Relaxed structures from a DFT study of the etch step Br2(g) → Br (on 1 O) + Br (on 1 Sn) (Br2 breaking its Br-Br bond) on bare rutile SnO2(110)

They can include metastable forms, forms that only their symmetry keeps from distorting, and reference structures, such as a clean host or a free molecule. Many lattices were held, and may come from another functional. Learned potentials proposed many of the starting structures, and made any amorphous part.

A slab (2 Br, 96 O and 48 Sn atoms), relaxed in r2SCAN+rVV10 with the first 72 atoms held:
146
Lattice="11.7086 0 0 4.0184 10.9974 0 0 0 27.5" pbc="T T F"
O 7.163 0.916 6
O 9.784 2.749 6
O 12.405 4.582 6
O 3.318 6.415 6
O 5.939 8.248 6
O 8.56 10.081 6
Sn 5.852 0 7.164
Sn 8.473 1.833 7.164
Sn 11.095 3.666 7.164
Sn 13.716 5.498 7.164
Sn 4.628 7.331 7.164
Sn 7.25 9.164 7.164
O 9.682 0.104 7.285
O 4.644 1.728 7.286
O 12.303 1.937 7.285
O 7.265 3.561 7.286
O 3.216 3.77 7.285
O 9.886 5.394 7.286
O 5.837 5.603 7.285
O 12.507 7.226 7.286
O 8.458 7.436 7.285
O 3.42 9.059 7.286
O 11.079 9.269 7.285
O 6.041 10.892 7.286
Sn 11.706 0 7.57
Sn 2.619 1.833 7.57
Sn 5.24 3.666 7.57
Sn 7.861 5.498 7.57
Sn 10.482 7.331 7.57
Sn 13.104 9.164 7.57
O 7.163 0.916 8.616
O 9.784 2.749 8.616
O 12.405 4.582 8.616
O 3.318 6.415 8.616
O 5.939 8.248 8.616
O 8.56 10.08 8.616
O 11.706 0 9.556
O 2.619 1.833 9.556
O 5.24 3.666 9.556
O 7.861 5.499 9.556
O 10.482 7.332 9.556
O 13.103 9.165 9.556
Sn 7.163 0.916 10.634
Sn 9.784 2.749 10.634
Sn 12.405 4.582 10.634
Sn 3.317 6.415 10.634
Sn 5.939 8.248 10.634
Sn 8.56 10.081 10.634
O 9.226 0.756 10.745
O 5.099 1.077 10.744
O 11.847 2.589 10.745
O 7.72 2.91 10.744
O 2.76 4.421 10.745
O 10.341 4.743 10.744
O 5.381 6.254 10.745
O 12.962 6.576 10.744
O 8.002 8.087 10.745
O 3.875 8.409 10.744
O 10.623 9.92 10.745
O 6.496 10.242 10.744
Sn 1.308 0.916 10.898
Sn 3.929 2.749 10.898
Sn 6.551 4.582 10.898
Sn 9.172 6.415 10.898
Sn 11.793 8.248 10.898
Sn 14.414 10.081 10.898
O 11.706 0 12.166
O 2.619 1.833 12.166
O 5.24 3.666 12.166
O 7.861 5.498 12.166
O 10.482 7.331 12.166
O 13.104 9.164 12.166
O 7.162 0.945 12.722
O 9.771 2.767 12.735
O 12.378 4.592 12.722
O 3.312 6.43 12.717
O 5.93 8.259 12.722
O 8.547 10.091 12.717
Sn 5.85 0.006 13.974
Sn 8.477 1.846 14.026
Sn 11.08 3.667 14.025
Sn 13.709 5.502 13.975
Sn 4.622 7.341 13.994
Sn 7.242 9.173 13.994
O 9.64 0.165 14.13
O 12.26 1.997 14.13
O 3.172 3.83 14.103
O 5.793 5.667 14.125
O 8.412 7.499 14.125
O 11.037 9.33 14.103
O 4.677 1.676 14.163
O 7.296 3.518 14.18
Sn 5.228 3.675 14.244
O 9.915 5.35 14.18
Sn 7.851 5.513 14.248
O 12.544 7.177 14.163
Sn 10.478 7.346 14.244
O 3.454 9.011 14.167
O 6.075 10.843 14.166
Sn 11.697 0.013 14.26
Sn 2.61 1.845 14.256
Sn 13.095 9.177 14.256
O 7.168 0.873 15.322
O 12.443 4.562 15.323
O 3.328 6.399 15.333
O 5.945 8.239 15.341
O 8.571 10.065 15.332
O 9.8 2.726 15.385
O 11.68 0.038 16.289
O 2.582 1.88 16.284
O 5.159 3.733 16.262
O 7.799 5.588 16.282
O 10.448 7.429 16.263
O 13.072 9.214 16.284
Sn 7.154 0.913 17.306
Sn 12.411 4.589 17.307
Sn 3.321 6.417 17.32
Sn 5.919 8.276 17.327
Sn 8.557 10.078 17.32
Sn 9.743 2.807 17.42
O 7.682 2.872 17.367
O 10.39 4.765 17.375
O 5.123 1.032 17.563
O 12.996 6.537 17.564
O 3.894 8.361 17.575
O 6.534 10.207 17.575
O 9.157 0.843 17.69
Sn 1.291 0.942 17.743
O 11.789 2.683 17.692
Sn 3.92 2.753 17.742
O 2.721 4.493 17.665
Sn 6.524 4.574 17.669
O 5.356 6.33 17.684
Sn 9.188 6.438 17.67
O 7.94 8.137 17.684
Sn 11.793 8.258 17.742
O 10.57 9.981 17.665
Sn 14.395 10.106 17.742
O 2.626 1.821 18.916
O 5.272 3.647 18.893
O 7.972 5.339 18.874
O 10.489 7.296 18.894
O 13.112 9.153 18.916
O 4.058 10.938 18.906
Br 9.151 3.621 20.069
Br 10.324 1.863 21.146

A slab (2 Br, 96 O and 48 Sn atoms), relaxed in r2SCAN+rVV10 with the first 72 atoms held:
146
Lattice="11.7086 0 0 4.0184 10.9974 0 0 0 27.5" pbc="T T F"
O 7.163 0.916 6
O 9.784 2.749 6
O 12.405 4.582 6
O 3.318 6.415 6
O 5.939 8.248 6
O 8.56 10.081 6
Sn 5.852 0 7.164
Sn 8.473 1.833 7.164
Sn 11.095 3.666 7.164
Sn 13.716 5.498 7.164
Sn 4.628 7.331 7.164
Sn 7.25 9.164 7.164
O 9.682 0.104 7.285
O 4.644 1.728 7.286
O 12.303 1.937 7.285
O 7.265 3.561 7.286
O 3.216 3.77 7.285
O 9.886 5.394 7.286
O 5.837 5.603 7.285
O 12.507 7.226 7.286
O 8.458 7.436 7.285
O 3.42 9.059 7.286
O 11.079 9.269 7.285
O 6.041 10.892 7.286
Sn 11.706 0 7.57
Sn 2.619 1.833 7.57
Sn 5.24 3.666 7.57
Sn 7.861 5.498 7.57
Sn 10.482 7.331 7.57
Sn 13.104 9.164 7.57
O 7.163 0.916 8.616
O 9.784 2.749 8.616
O 12.405 4.582 8.616
O 3.318 6.415 8.616
O 5.939 8.248 8.616
O 8.56 10.08 8.616
O 11.706 0 9.556
O 2.619 1.833 9.556
O 5.24 3.666 9.556
O 7.861 5.499 9.556
O 10.482 7.332 9.556
O 13.103 9.165 9.556
Sn 7.163 0.916 10.634
Sn 9.784 2.749 10.634
Sn 12.405 4.582 10.634
Sn 3.317 6.415 10.634
Sn 5.939 8.248 10.634
Sn 8.56 10.081 10.634
O 9.226 0.756 10.745
O 5.099 1.077 10.744
O 11.847 2.589 10.745
O 7.72 2.91 10.744
O 2.76 4.421 10.745
O 10.341 4.743 10.744
O 5.381 6.254 10.745
O 12.962 6.576 10.744
O 8.002 8.087 10.745
O 3.875 8.409 10.744
O 10.623 9.92 10.745
O 6.496 10.242 10.744
Sn 1.308 0.916 10.898
Sn 3.929 2.749 10.898
Sn 6.551 4.582 10.898
Sn 9.172 6.415 10.898
Sn 11.793 8.248 10.898
Sn 14.414 10.081 10.898
O 11.706 0 12.166
O 2.619 1.833 12.166
O 5.24 3.666 12.166
O 7.861 5.498 12.166
O 10.482 7.331 12.166
O 13.104 9.164 12.166
O 7.197 0.929 12.728
O 12.381 4.554 12.728
O 3.31 6.433 12.715
O 5.927 8.264 12.723
O 8.545 10.093 12.715
O 9.79 2.74 12.755
Sn 5.86 0.008 13.964
Sn 13.705 5.493 13.964
Sn 4.626 7.331 13.994
Sn 7.249 9.166 13.994
O 4.688 1.677 14.123
Sn 8.491 1.85 14.07
Sn 11.071 3.654 14.07
O 3.18 3.831 14.114
O 5.792 5.664 14.127
O 12.539 7.168 14.123
O 8.416 7.498 14.127
O 11.034 9.323 14.115
O 9.652 0.151 14.187
Sn 2.63 1.842 14.226
O 12.269 1.98 14.187
O 7.298 3.513 14.16
O 9.919 5.346 14.16
O 3.46 9.012 14.177
Sn 13.091 9.157 14.226
O 6.071 10.838 14.177
Sn 11.703 0.004 14.254
Sn 5.24 3.671 14.256
Sn 7.858 5.502 14.257
Sn 10.478 7.333 14.256
O 7.141 0.889 15.325
O 12.438 4.592 15.325
O 3.312 6.415 15.328
O 5.941 8.244 15.34
O 8.562 10.086 15.328
O 9.785 2.748 15.45
O 2.693 1.847 16.239
O 13.065 9.099 16.239
O 5.207 3.702 16.28
O 7.82 5.557 16.274
O 10.459 7.375 16.28
O 4.027 10.981 16.334
Sn 7.159 0.91 17.31
Sn 12.413 4.584 17.31
Sn 3.312 6.42 17.316
Sn 5.947 8.236 17.325
Sn 8.557 10.088 17.316
O 9.179 0.746 17.485
O 11.873 2.63 17.485
O 7.699 2.837 17.492
O 10.417 4.737 17.493
Sn 1.38 0.98 17.589
O 5.127 1.022 17.613
Sn 9.777 2.759 17.576
O 2.725 4.48 17.627
O 5.324 6.321 17.646
O 13.005 6.53 17.614
O 7.96 8.164 17.646
O 3.91 8.385 17.589
O 10.581 9.973 17.626
Sn 14.329 10.035 17.589
O 6.506 10.201 17.588
Sn 6.557 4.573 17.725
Sn 9.178 6.406 17.725
Sn 3.953 2.769 17.755
Sn 11.766 8.233 17.756
O 11.692 0.021 18.895
O 2.621 1.805 18.882
O 5.246 3.685 18.924
O 7.863 5.496 18.888
O 10.461 7.333 18.924
O 13.129 9.153 18.882
Br 9.825 2.688 20.087
Br 4.577 10.197 20.424

A slab (2 Br, 96 O and 48 Sn atoms), relaxed in r2SCAN+rVV10 with the first 72 atoms held:
146
Lattice="11.7086 0 0 4.0184 10.9974 0 0 0 27.5" pbc="T T F"
O 7.163 0.916 6
O 9.784 2.749 6
O 12.405 4.582 6
O 3.318 6.415 6
O 5.939 8.248 6
O 8.56 10.081 6
Sn 5.852 0 7.164
Sn 8.473 1.833 7.164
Sn 11.095 3.666 7.164
Sn 13.716 5.498 7.164
Sn 4.628 7.331 7.164
Sn 7.25 9.164 7.164
O 9.682 0.104 7.285
O 4.644 1.728 7.286
O 12.303 1.937 7.285
O 7.265 3.561 7.286
O 3.216 3.77 7.285
O 9.886 5.394 7.286
O 5.837 5.603 7.285
O 12.507 7.226 7.286
O 8.458 7.436 7.285
O 3.42 9.059 7.286
O 11.079 9.269 7.285
O 6.041 10.892 7.286
Sn 11.706 0 7.57
Sn 2.619 1.833 7.57
Sn 5.24 3.666 7.57
Sn 7.861 5.498 7.57
Sn 10.482 7.331 7.57
Sn 13.104 9.164 7.57
O 7.163 0.916 8.616
O 9.784 2.749 8.616
O 12.405 4.582 8.616
O 3.318 6.415 8.616
O 5.939 8.248 8.616
O 8.56 10.08 8.616
O 11.706 0 9.556
O 2.619 1.833 9.556
O 5.24 3.666 9.556
O 7.861 5.499 9.556
O 10.482 7.332 9.556
O 13.103 9.165 9.556
Sn 7.163 0.916 10.634
Sn 9.784 2.749 10.634
Sn 12.405 4.582 10.634
Sn 3.317 6.415 10.634
Sn 5.939 8.248 10.634
Sn 8.56 10.081 10.634
O 9.226 0.756 10.745
O 5.099 1.077 10.744
O 11.847 2.589 10.745
O 7.72 2.91 10.744
O 2.76 4.421 10.745
O 10.341 4.743 10.744
O 5.381 6.254 10.745
O 12.962 6.576 10.744
O 8.002 8.087 10.745
O 3.875 8.409 10.744
O 10.623 9.92 10.745
O 6.496 10.242 10.744
Sn 1.308 0.916 10.898
Sn 3.929 2.749 10.898
Sn 6.551 4.582 10.898
Sn 9.172 6.415 10.898
Sn 11.793 8.248 10.898
Sn 14.414 10.081 10.898
O 11.706 0 12.166
O 2.619 1.833 12.166
O 5.24 3.666 12.166
O 7.861 5.498 12.166
O 10.482 7.331 12.166
O 13.104 9.164 12.166
O 7.189 0.907 12.723
O 9.795 2.732 12.735
O 12.405 4.555 12.723
O 3.328 6.406 12.718
O 5.946 8.238 12.722
O 8.565 10.068 12.718
Sn 8.486 1.833 14.025
Sn 11.089 3.654 14.025
Sn 2.007 5.493 13.976
Sn 4.633 7.325 13.993
Sn 7.254 9.157 13.993
Sn 9.875 10.996 13.976
O 4.686 1.67 14.106
O 7.306 3.503 14.131
O 9.926 5.336 14.129
O 12.547 7.167 14.106
O 3.464 8.998 14.126
O 6.084 10.83 14.126
O 9.651 0.151 14.181
Sn 2.63 1.824 14.244
O 12.27 1.982 14.181
O 3.18 3.824 14.166
O 5.801 5.655 14.165
O 8.422 7.487 14.166
Sn 13.107 9.151 14.244
O 11.041 9.32 14.165
Sn 4.025 10.984 14.249
Sn 5.248 3.656 14.256
Sn 7.869 5.488 14.26
Sn 10.489 7.321 14.256
O 7.121 0.94 15.324
O 12.396 4.629 15.323
O 3.306 6.432 15.333
O 5.932 8.257 15.339
O 8.548 10.098 15.333
O 9.764 2.779 15.384
O 2.697 1.768 16.264
O 5.275 3.621 16.284
O 7.885 5.464 16.288
O 10.512 7.283 16.284
O 13.137 9.069 16.263
O 4.079 10.909 16.284
Sn 7.154 0.913 17.306
Sn 12.41 4.59 17.306
Sn 3.318 6.422 17.319
Sn 5.956 8.224 17.324
Sn 8.553 10.084 17.32
O 9.176 0.738 17.366
O 11.881 2.631 17.37
Sn 9.821 2.697 17.418
O 2.733 4.472 17.562
O 5.341 6.293 17.572
O 7.981 8.139 17.572
O 10.586 9.963 17.562
Sn 1.332 0.929 17.671
O 5.137 1.009 17.669
Sn 3.937 2.75 17.741
O 7.775 2.82 17.691
Sn 6.565 4.561 17.741
O 10.407 4.66 17.691
Sn 9.187 6.395 17.742
O 13.013 6.518 17.668
Sn 11.791 8.242 17.74
O 3.934 8.362 17.684
Sn 14.395 10.063 17.671
O 6.52 10.17 17.685
O 11.592 0.164 18.877
O 2.584 1.858 18.893
O 5.226 3.686 18.915
O 7.815 5.565 18.905
O 10.47 7.35 18.915
O 13.092 9.208 18.893
Br 10.393 1.862 20.071
Br 9.175 3.58 21.158

A slab (2 Br, 96 O and 48 Sn atoms), relaxed in r2SCAN+rVV10 with the first 72 atoms held:
146
Lattice="11.7086 0 0 4.0184 10.9974 0 0 0 27.5" pbc="T T F"
O 7.163 0.916 6
O 9.784 2.749 6
O 12.405 4.582 6
O 3.318 6.415 6
O 5.939 8.248 6
O 8.56 10.081 6
Sn 5.852 0 7.164
Sn 8.473 1.833 7.164
Sn 11.095 3.666 7.164
Sn 13.716 5.498 7.164
Sn 4.628 7.331 7.164
Sn 7.25 9.164 7.164
O 9.682 0.104 7.285
O 4.644 1.728 7.286
O 12.303 1.937 7.285
O 7.265 3.561 7.286
O 3.216 3.77 7.285
O 9.886 5.394 7.286
O 5.837 5.603 7.285
O 12.507 7.226 7.286
O 8.458 7.436 7.285
O 3.42 9.059 7.286
O 11.079 9.269 7.285
O 6.041 10.892 7.286
Sn 11.706 0 7.57
Sn 2.619 1.833 7.57
Sn 5.24 3.666 7.57
Sn 7.861 5.498 7.57
Sn 10.482 7.331 7.57
Sn 13.104 9.164 7.57
O 7.163 0.916 8.616
O 9.784 2.749 8.616
O 12.405 4.582 8.616
O 3.318 6.415 8.616
O 5.939 8.248 8.616
O 8.56 10.08 8.616
O 11.706 0 9.556
O 2.619 1.833 9.556
O 5.24 3.666 9.556
O 7.861 5.499 9.556
O 10.482 7.332 9.556
O 13.103 9.165 9.556
Sn 7.163 0.916 10.634
Sn 9.784 2.749 10.634
Sn 12.405 4.582 10.634
Sn 3.317 6.415 10.634
Sn 5.939 8.248 10.634
Sn 8.56 10.081 10.634
O 9.226 0.756 10.745
O 5.099 1.077 10.744
O 11.847 2.589 10.745
O 7.72 2.91 10.744
O 2.76 4.421 10.745
O 10.341 4.743 10.744
O 5.381 6.254 10.745
O 12.962 6.576 10.744
O 8.002 8.087 10.745
O 3.875 8.409 10.744
O 10.623 9.92 10.745
O 6.496 10.242 10.744
Sn 1.308 0.916 10.898
Sn 3.929 2.749 10.898
Sn 6.551 4.582 10.898
Sn 9.172 6.415 10.898
Sn 11.793 8.248 10.898
Sn 14.414 10.081 10.898
O 11.706 0 12.166
O 2.619 1.833 12.166
O 5.24 3.666 12.166
O 7.861 5.498 12.166
O 10.482 7.331 12.166
O 13.104 9.164 12.166
O 7.183 0.917 12.728
O 9.782 2.734 12.734
O 12.398 4.574 12.724
O 3.318 6.413 12.72
O 5.939 8.245 12.721
O 8.572 10.072 12.719
Sn 5.859 0.004 13.988
Sn 8.481 1.833 14.046
Sn 11.086 3.661 14.009
Sn 13.714 5.493 13.984
Sn 4.63 7.327 13.991
Sn 7.252 9.163 13.987
O 4.68 1.673 14.133
O 3.174 3.825 14.146
O 9.924 5.344 14.132
O 5.798 5.659 14.149
O 12.548 7.168 14.138
O 3.458 8.997 14.139
O 6.088 10.835 14.118
O 9.65 0.149 14.176
O 12.267 1.99 14.162
O 7.3 3.507 14.151
Sn 10.483 7.327 14.246
O 8.418 7.492 14.151
Sn 13.107 9.157 14.249
O 11.046 9.319 14.165
Sn 4.027 10.992 14.243
Sn 2.622 1.83 14.255
Sn 5.24 3.662 14.253
Sn 7.864 5.494 14.255
O 7.129 0.91 15.341
O 12.409 4.599 15.338
O 3.315 6.417 15.337
O 5.931 8.255 15.34
O 8.548 10.086 15.33
O 9.787 2.8 15.369
O 2.642 1.809 16.284
O 5.212 3.682 16.277
O 7.857 5.51 16.282
O 10.49 7.3 16.271
O 13.136 9.084 16.292
O 4.104 10.927 16.259
O 9.248 0.784 17.249
Sn 7.195 0.877 17.345
Sn 12.411 4.584 17.322
Sn 3.333 6.395 17.32
Sn 5.931 8.254 17.325
Sn 8.554 10.079 17.314
Sn 9.778 2.757 17.399
O 7.728 2.831 17.486
O 10.584 9.935 17.541
O 5.155 0.999 17.645
O 11.827 2.645 17.586
O 2.724 4.468 17.615
O 10.401 4.706 17.625
O 5.356 6.312 17.622
O 7.962 8.135 17.609
Sn 1.314 0.923 17.737
Sn 3.943 2.732 17.74
Sn 6.557 4.56 17.715
Sn 9.17 6.408 17.734
O 13.019 6.53 17.668
Sn 11.773 8.226 17.699
O 3.895 8.343 17.659
Sn 14.431 10.095 17.651
O 6.534 10.179 17.657
O 11.659 0.031 18.879
O 2.623 1.831 18.915
O 5.248 3.665 18.906
O 7.888 5.445 18.905
O 10.476 7.344 18.908
O 13.03 9.276 18.91
Br 8.57 0.345 20.057
Br 9.056 2.708 20.314
